Computed values

- Sc4RuCu2Zn (R-3m), neutral Ru vacancy, 32-atom cell: r2SCAN+rVV10 D(E) averaged from about 0.4 eV below to about 0.4 eV above E$_F$ 0.687 states/eV per atom
- Ti$_5$Ni$_4$P$_4$ (#2): hybrid DFT (HSE06) D(E) averaged from about 0.4 eV below to about 0.4 eV above E$_F$ 0.481 states/eV per atom
- Mg$_2$InBi (#59), Hg$_\text{In}$, 1-in-8 replacement: r2SCAN+SOC D(E) averaged from about 0.4 eV below to about 0.4 eV above E$_F$ 0.430 states/eV per atom
- AgGa$_2$Se$_4$ (#111): DFT (PBEsol) D(E) averaged from about 0.4 eV below to about 0.4 eV above E$_F$ 0.409 states/eV per atom
- Ba$_4$Ni (#43), neutral Ba$_\text{i}$, calculated in a cell of 30 atoms: hybrid DFT (HSE06) D(E) averaged from about 0.4 eV below to about 0.4 eV above E$_F$ 0.846 states/eV per atom
- Ge2BiInTe5 (P3m1): r2SCAN+rVV10 D(E) averaged from about 0.4 eV below to about 0.4 eV above E$_F$ 0.275 states/eV per atom
- Hf$_2$TaPt$_9$ (#123), neutral V$_\text{Hf}$, calculated in a cell of 24 atoms: DFT (r2SCAN) D(E) averaged from about 0.4 eV below to about 0.4 eV above E$_F$ 0.380 states/eV per atom
- Nb5Ga4 (P63/mcm), In substituting for Ga (9-fold site), 1 in 16: DFT (PBEsol) D(E) averaged from about 0.4 eV below to about 0.4 eV above E$_F$ 0.503 states/eV per atom